Computed values

## B<sub>2</sub>PSb (11-20) (space group R3m), 6.9 Å film
DFT-r2SCAN results
ionization potential: 5.29 eV

## Al<sub>3</sub>BNP<sub>3</sub> (010) (space group Cm), 8.7 Å film
vdW-DF3-opt2 results
ionization potential: 5.37 eV

## ZrTi2Sn2Se10 (space group C2/m), sheet, 1 layer
r²SCAN+D3(BJ) results
ionization potential: 5.87 eV

## HfSe<sub>3</sub> (space group P2<sub>1</sub>/m), sheet, 1 layer
DFT (LDA) results
ionization potential: 5.44 eV

## AlB<sub>3</sub>N<sub>4</sub> (11-20) (space group R3m), 5.4 Å film
HSE12 results
ionization potential: 6.55 eV

## Cd<sub>3</sub>STe<sub>2</sub> (11-20) (space group P3m1), 4.4 Å film
WC results
ionization potential: 5.56 eV

## Hf<sub>2</sub>S<sub>4</sub>Se<sub>2</sub>Zr, sheet
DFT-PBEsol results
ionization potential: 6.00 eV

## CaGa2SiN4 (space group I-42m), (100) surface, 12.3 Å film
DFT-PBEsol results
ionization potential: 5.42 eV

## Ga2AlP3 (space group Cc), (010) surface, 17.3 Å film
DFT-HSE06 results
ionization potential: 5.91 eV

## InAlAs2 (space group P3m1), (11-20) surface, 12.4 Å film
DFT-HSE06 results
ionization potential: 5.50 eV

## F<sub>5</sub>Fr<sub>2</sub>OV (100) (space group I4mm), 9.5 Å film
HISS+SOC results
ionization potential: 9.40 eV

## Cl<sub>6</sub>Cs<sub>2</sub>Th (111) (space group Fm-3m), 18.5 Å film
TASK results
ionization potential: 7.64 eV